We ran TM on Cu4MnNiGe2S8 (Amm2, no. 38) and found that its calculated electronic band gap is 0.00 eV.
We ran PBEsol+D3(BJ) on antifluorite Li2S (Fm-3m, no. 225) and found that its bulk modulus is 47 GPa. Experimentally, it has a bulk modulus of 52 GPa.
When TaP (I41md) (-3% biaxial strain in the (100) plane) is calculated with MACE-MPA-0 (machine-learned potential), the E_strain is 36.59 meV/atom and the average in-plane stress (tensile positive) is -13.12 GPa.
When MgPb4Se5 (R-3m, no. 166) is calculated with MACE-MPA-0 (machine-learned potential), the frequency of the lowest Γ-point optical mode (negative values denote imaginary frequencies) is 29.57 cm-1.
When CdAt2 (I-42d) is calculated with PET-MAD-S 1.6 (machine-learned potential) (remark: doubtful: it relaxed to a cell whose proportions differ from the given one's by over 8%; without LO-TO splitting), the ω_max(Γ) is 131 cm-1.
When γ-Ni2SiO4 ([111] axis strained by -1.5%, remaining dimensions unchanged) is calculated with r²SCAN (remark: doubtful: two programs disagree under PBEsol), the calculated electronic band gap is 2.28 eV.
When Sn2Pb3Si3 (Amm2) (+1.5% biaxial strain in the (001) plane, other dimensions held) is calculated with PET-MAD-S 1.6 (machine-learned potential), the E_strain is 4.540 meV/atom and the average in-plane stress (tensile positive) is 1.499 GPa.
When MoS3 (Pnma, no. 62) ((001) biaxial strain, ε = +1.2%) is calculated with HSE06, the calculated electronic band gap is 1.51 eV.
When Tl2O (R-3m, no. 166) (uniaxially strained by +0.75% along [11-20]) is calculated with LDA, the calculated electronic band gap is 0.20 eV.
We ran HSE06 on Mg2In2O5 (P63/mmc) and found that its calculated electronic band gap is 2.91 eV.
When NiVO4 (C2/m) (-1.5% uniaxial strain along [010]) is calculated with MACE-MPA-0 (machine-learned potential), the E_strain is 1.711 meV/atom and the longitudinal stress in uniaxial tension (+) or compression (−) is -3.130 GPa.
We ran HSE06 on K4AuCuAsP (Cm, no. 8) (at 1 GPa) and found that its average volume per atom is 27.2 Å^3/atom.
When BaCu2TiS4 (I222, no. 23) (at 3 GPa) is calculated with LDA, the hole conductivity effective mass (directional harmonic mean) is 0.367 mₑ.
We ran r²SCAN on BaSrRhH5 (Imm2) (-2.4% uniaxial strain along [100]) and found that its average volume per atom is 14.9 Å^3/atom.
We ran r²SCAN on ordered Sr0.5Ca0.5S2 (P4/nbm, no. 125) and found that its electron effective mass is 0.56 mₑ.
We ran HSE12 on Cr2AgN (Pmmn, no. 59) (remark: not the ground state) and found that its total magnetic moment per atom is 1.39 Bohr magnetons per atom.
When SrTiO3 (I4/m) is calculated with r²SCAN, the ρ_calc is 4.312 g/cc, the average distance from each atom to its closest neighbor is 1.943 Å, the cell length a is 12.30 Å, the lattice parameter c is 3.738 Å and the average Sr-site bond length (5 nearest neighbors) is 2.500 Å. As measured, SrTiO3 (cubic, Pm-3m) has a density of 5.11 g/cm³.
We ran HSE06 on D022-MgAl3 (I4/mmm) and found that its DOS within ~0.2 eV of EF is 0.310 states/eV per atom and its mean magnitude of the group velocity on the Fermi surface is 14.30 10⁵ m/s.
When CsKPH5 (Cm) is calculated with PET-MAD-S 1.6 (machine-learned potential), the frequency of the lowest Γ-point optical mode (negative values denote imaginary frequencies) is 46.26 cm-1.
When eta-AuSn4 (Ccce, no. 68) is calculated with r²SCAN, the E_form is 0.02 eV atom⁻¹. In the lab, AuSn4 (η, Aea2) shows a formation enthalpy of -38.7 kJ/mol (273 K).
We ran MN12-SX on InAl3P2SbAs (Cm) and found that its calculated electronic band gap is 1.38 eV.
We ran MACE-MPA-0 (machine-learned potential) on Ca3Sc3Sn2TaO14 (P321) and found that its average volume per atom is 14.4 Å^3/atom.
When ordered Sn0.5Si2.5N4 (Pm, no. 6) is calculated with r²SCAN, the optical absorption threshold at 10 per micron is 4.861 eV, the optical reflectivity at a wavelength of 589 nm is 12.64 %, the refractive index at 589 nm is 2.103, the extinction coefficient k at 589 nm is 0.000, the refractive index at 193 nm is 2.517 and the extinction coefficient k at 193 nm is 0.427.
We ran HSE06 on CaLi2Ga (Fm-3m, no. 225) and found that its E_form is -0.22 eV atom⁻¹.